Computed values

Compound, Symmetry, Case, Theory, Remark, Result
Al2Sc3InN6, "Cm, no. 8", -, PET-OMat-S+D3(BJ) (machine-learned potential), -, formation energy -1.38 eV atom⁻¹
marcasite-type OsP2, Pnnm, "(010) surface, 5.9 Å film", LAK, doubtful: it includes the strain energy of another functional's geometry, surface energy γ 1.62 J/m^2
ordered Ga0.5Al0.5N, "Cm, no. 8", -, DFT (PBEsol), -, lattice parameter a 11.55 Å; lattice parameter b 3.148 Å; lattice parameter c 7.458 Å; β angle of the conventional unit cell 105.0 °
SnPbSSe, "P3m1, no. 156", -, DFT (PBEsol), without LO-TO splitting, highest optical phonon frequency at Γ 196 1/cm